Computed values

Q: What does DFT (LDA) give for GaSb2BAs4 in P3m1 (constrained to the GaAl2BAs4 lattice)?
A: The density of states within about 0.2 eV of the Fermi level is 0.439 states/eV per atom.

Task: estimate the PBEsol0 result for ThOsH6 in R-3m (at 2 GPa).
Answer: theoretical band gap 3.90 eV

Q: What does OFR2 give for FePd in I41/amd (biaxially strained by +0.5% in the (001) plane)?
A: The volume is 13.4 Å³ per atom.

Task: estimate the hybrid DFT (HSE06) result for Al4BNAs4 in R3m.
Answer: mean electron effective mass 0.15 electron masses

Q: What does DFT-PBEsol give for Y4GeO8 in C2/m?
A: The shear modulus (Hill average) is 54.29 GPa, the Young's modulus (Hill average) is 143.9 GPa, the Poisson's ratio (Hill average) is 0.325, the longitudinal speed of sound in a polycrystal is 6.385 km/s and the transverse speed of sound in a polycrystal is 3.248 km/s.

Q: What does optB88-vdW give for TiIrPtNi in Pmmm?
A: The theoretical band gap is 0.00 eV.

Q: What does DFT (r2SCAN) give for La2Cu2Al5Ga in Amm2?
A: The longitudinal speed of sound in a polycrystal is 5.647 km/s, the transverse speed of sound in a polycrystal is 3.372 km/s and the elastic Debye temperature is 413.1 K.

Task: estimate the DFT-PBEsol result for Lu3MoO6 in R-3 (constrained to the Y3MoO6 lattice).
Answer: mean distance to the nearest neighbour 2.159 Å and mean distance from the Lu site to its 6 nearest neighbours 2.255 Å

Task: estimate the DFT (LDA) result for ZnNbPt2 in P4/mmm.
Answer: elastic constant C33 316.8 GPa, elastic constant C44 130.2 GPa, Poisson's ratio (Hill average) 0.310, longitudinal speed of sound in a polycrystal 4.919 km/s, transverse speed of sound in a polycrystal 2.581 km/s and elastic Debye temperature 351.7 K

Q: What does HSEsol give for Cu5Ge in R32?
A: The lowest optical phonon at the zone centre (negative if imaginary) is 102.4 cm⁻¹.

Task: estimate the MACE-MPA-0 (machine-learned potential) result for Zn2In3 in P-3m1 (remark: doubtful: it relaxed to a cell whose proportions differ from the given one's by over 8%).
Answer: elastic constant C44 2.91 GPa, Poisson's ratio (Hill average) 0.466, longitudinal speed of sound in a polycrystal 2.451 km/s, transverse speed of sound in a polycrystal 0.615 km/s and elastic Debye temperature 72.68 K

Q: What does DFT-PBEsol give for CaMgTl2Br6 in R-3?
A: The elastic constant C33 is 26.08 GPa, the elastic constant C44 is 9.29 GPa, the highest zone-centre vibration of the computed cell is 228.7 cm⁻¹, the Poisson's ratio (Hill average) is 0.349, the longitudinal speed of sound in a polycrystal is 2.577 km/s and the transverse speed of sound in a polycrystal is 1.241 km/s.

Q: What does GFN1-xTB (tight binding) give for TiN (+2.4% shear deformation between [001] and [110])?
A: The energy relative to the unstrained cell is 1.698 meV/atom and the shear stress is 2.435 GPa.

Task: estimate the PET-OMat-S (machine-learned potential) result for In2Ga4P3Sb3 in P3m1.
Answer: volume 27.2 Å³ per atom

Q: What does DFT-PBEsol give for IrSn2 in Fm-3m (remark: without LO-TO splitting)?
A: The highest zone-center phonon frequency is 152 cm⁻¹.

Q: What does DFT (r2SCAN) give for La4Se3SCl4 in Pm (biaxially strained by +1.2% in the (001) plane)?
A: The lattice constant a is 7.691 Å, the lattice constant b is 4.400 Å, the lattice constant c is 9.030 Å, the density is 5.251 g/cm³, the mean distance to the nearest neighbour is 2.968 Å and the shortest distance from Cl to its first shell of neighbours is 2.892 Å.